Calculated properties

Within r2SCAN+rVV10, a Mn substitutional on Cd (next to 4 S) in ordered CdS₀.₇₅Se₀.₂₅ in Pmm2, No. 25 (1 in 16) is found to have a net spin moment of the cell of 5 μB and a largest spin moment on one atom of 4.241 μB.

Within r2SCAN meta-GGA, Ni substituting for Cu in Cu2O in Pn-3m (1 in 16) is found to have a net spin moment of the cell of 1 μB and a largest spin moment on one atom of 0.660 μB.

Within HSEsol, Sn substituting for In (next to 1 In and 3 Se) in In2TeSe in P63mc (1 in 16) (remark: doubtful) is found to have a net spin moment of the cell of 0.000 μB and a largest spin moment on one atom of 0.000 μB.

The neutral K vacancy in K₂As₂SnS₆ in P-3, No. 147 (33-atom cell) was studied in TPSS (remark: doubtful: the moment doesn't fit the electron count, so bands are partly filled on this k-mesh), where its net spin moment of the cell equals 0.834 μB and its largest spin moment on one atom equals 0.038 μB.

The neutral K vacancy in KPd₂O₃ in R-3m, No. 166 (24-atom cell) was studied in vdW-DF-C09 (remark: doubtful: the moment doesn't fit the electron count, so bands are partly filled on this k-mesh), where its net spin moment of the cell equals 0.500 μB and its largest spin moment on one atom equals 0.072 μB.

Within r2SCAN+rVV10, a Ge substitutional on B in a sheet of boron nitride (BN) (1 in 16) is found to have a net spin moment of the cell of 1 μB and a largest spin moment on one atom of 0.314 μB.

An Al substitutional on Sn (site 1 of 2) in tin nitride (Sn₃N₄) in P31c, No. 159 (1 in 12) was studied in r2SCAN meta-GGA (remark: doubtful), where its net spin moment of the cell equals 0.499 μB and its largest spin moment on one atom equals 0.129 μB.

The neutral Mo vacancy (site 2 of 3) in ordered W₀.₂₅Mo₀.₇₅S₂ in Pmm2, No. 25 (24-atom cell) was studied in DFT-LDA (remark: doubtful), where its net spin moment of the cell equals 0.456 μB and its largest spin moment on one atom equals 0.143 μB.

Within PW91, C substituting for N (next to 1 Al and 5 Sc) in Sc6InAlN8 in Pmmm (12.5% C) (remark: doubtful) is found to have a net spin moment of the cell of 0.098 μB and a largest spin moment on one atom of 0.038 μB.

A Ti substitutional on Nb in NbV₂MoO₆ in R3, No. 146 (1 in 4) was studied in DFT (PBE) (remark: doubtful), where its net spin moment of the cell equals 11 μB and its largest spin moment on one atom equals 1.925 μB.

Within DFT (PBE), a neutral B vacancy in cristobalite-type BAsO4 in I-4 (30-atom cell) is found to have a net spin moment of the cell of 3 μB and a largest spin moment on one atom of 0.679 μB.

Within vdW-DF, the neutral Si vacancy in beta-silicon nitride (28-atom cell) is found to have a net spin moment of the cell of 3.938 μB and a largest spin moment on one atom of 0.907 μB.